{"compound": "W₃TaS₂Se₆", "space_group": "P6̄m2", "system": "point defect Sb_Se (site 2 of 3), 16.7% Sb", "method": "mBEEF", "density of states within about 0.4 eV of the Fermi level [states/eV per atom]": 0.353}
{"compound": "Co2AlSi2", "space_group": "P-3m1", "system": "As substituting for Co, 16.7% As", "method": "optB88-vdW", "density of states within about 0.4 eV of the Fermi level [states/eV per atom]": 0.349}
{"compound": "PtNiTa₅Ti", "space_group": "Pmm2", "method": "HSE", "density of states within about 0.4 eV of the Fermi level [states/eV per atom]": 0.516, "shear modulus (Hill average) [GPa]": 113.8, "Young's modulus (Hill average) [GPa]": 291.1, "highest zone-centre vibration of the computed cell [cm⁻¹]": 358.7, "energy of mixing from TiTa5Pt2 and TiTa5Ni2 in the P-4m2 structure [meV/atom]": 4.675, "Poisson's ratio (Hill average)": 0.280}
{"compound": "Cu₃Ir₄O₁₂", "space_group": "Im3̄", "method": "GGA-PBEsol", "density of states within about 0.4 eV of the Fermi level [states/eV per atom]": 0.775}
{"compound": "Al₇Ta", "space_group": "Fm3̄m", "system": "neutral point defect V_Al (next to 12 Al), 64-atom cell", "method": "GGA-PBEsol", "density of states within about 0.4 eV of the Fermi level [states/eV per atom]": 0.619}
{"compound": "Ga₆RhY₂", "space_group": "P3̄", "system": "neutral point defect V_Y, 27-atom cell", "method": "r2SCAN+SOC", "density of states within about 0.4 eV of the Fermi level [states/eV per atom]": 0.470}
{"compound": "Pd₃NiGe₄", "space_group": "Cc", "method": "r2SCAN+rVV10", "density of states within about 0.4 eV of the Fermi level [states/eV per atom]": 0.287}
{"compound": "Ca5Li", "space_group": "P-1", "method": "vdW-DF-cx", "remark": "doubtful", "density of states within about 0.4 eV of the Fermi level [states/eV per atom]": 1.108}
{"compound": "MnAsSe₄", "system": "neutral point defect Se_As in a sheet, 36-atom cell", "method": "HSE", "density of states within about 0.4 eV of the Fermi level [states/eV per atom]": 0.217, "spin polarisation near the Fermi level [%]": 10.70, "net spin moment of the cell [μB]": 15.04, "largest spin moment on one atom [μB]": 3.536}
{"compound": "Mg15Mn", "space_group": "P-6m2", "method": "GGA-PBEsol", "density of states within about 0.4 eV of the Fermi level [states/eV per atom]": 0.479, "spin polarisation near the Fermi level [%]": -18.45, "largest spin moment on one atom [μB]": 3.876}
{"compound": "CoTi₆S₂", "space_group": "P31m", "system": "neutral point defect V_Ti (11-fold site), 27-atom cell", "method": "r²SCAN", "density of states within about 0.4 eV of the Fermi level [states/eV per atom]": 0.777}
{"compound": "TiNb2Sb", "space_group": "P42/mmc", "system": "neutral Sb-on-Ti antisite, 32-atom cell", "method": "r2SCAN+SOC", "density of states within about 0.4 eV of the Fermi level [states/eV per atom]": 0.815}
{"compound": "Ti4SnC2Se", "space_group": "P-6m2", "system": "neutral C vacancy, 32-atom cell", "method": "GGA-PBEsol", "density of states within about 0.4 eV of the Fermi level [states/eV per atom]": 0.517}
{"compound": "NbZr₃C₂N₂", "space_group": "R3̄m", "system": "point defect W_Nb, 1 in 4", "method": "GGA-PBEsol", "density of states within about 0.4 eV of the Fermi level [states/eV per atom]": 0.305}
{"compound": "SrCuO2", "space_group": "Cmcm", "system": "Rb substituting for Sr, 1 in 8", "method": "optB88-vdW", "density of states within about 0.4 eV of the Fermi level [states/eV per atom]": 0.164}
{"compound": "HfTa5W6", "space_group": "Immm", "method": "DFT-LDA", "density of states within about 0.4 eV of the Fermi level [states/eV per atom]": 0.874}